Compound  Symmetry  Method  Density of states at the Fermi level [per eV per atom]
Ga4Co9La  I4/mcm, no. 140  DFT (r2SCAN)  0.83
IrCuZn3  C2/m  DFT (r2SCAN)  0.22
AuPtSr  Imma, no. 74  DFT (r2SCAN)  0.24
Cu4HfY2Ge4  Immm, no. 71  DFT (r2SCAN)  0.25
AcCo3Tl2F12  R-3, no. 148  r2SCAN+U  0.25
Zn3Au5Y2  Cmc21, no. 36  DFT (r2SCAN)  0.42
Sr2Pt2Ge  Fdd2  DFT (r2SCAN)  0.34
MnGaCr4S8  F-43m  DFT (r2SCAN)  0.34
Al2IrRh  Fm-3m, no. 225  DFT (r2SCAN)  0.29
Au5Cu6Mn  Immm, no. 71  DFT (r2SCAN)  0.33
Ru5NiTa2B2  P4/mbm, no. 127  DFT (r2SCAN)  0.44
Ir2NbHfCa  I-4m2, no. 119  DFT (r2SCAN)  0.53
Ru5MnTi6  Immm, no. 71  DFT (r2SCAN)  0.24
Ru2TaZr  Fm-3m, no. 225  DFT (r2SCAN)  0.74
Zn9Cu4Y11  Cmmm, no. 65  DFT (r2SCAN)  0.69
Sc2Na2Sb2O  I4/mmm, no. 139  DFT (r2SCAN)  0.046
InZnAg2S4  I-4, no. 82  DFT (r2SCAN)  0.71
PtSrAs  P-6m2, no. 187  DFT (r2SCAN)  0.48
SnTl3Ca4  P4/mmm, no. 123  DFT (r2SCAN)  0.45
InPd6Sr2Si  C2/m, no. 12  DFT (r2SCAN)  0.31
Cr2MoV3  P4/mmm, no. 123  DFT (r2SCAN)  0.84
SnNi2Zr2Sb  I-42d, no. 122  DFT (r2SCAN)  0.40
InGeTe3  P21/m, no. 11  r2SCAN+rVV10  0.30
Sc2CoRh  P4/mmm  DFT (r2SCAN)  0.27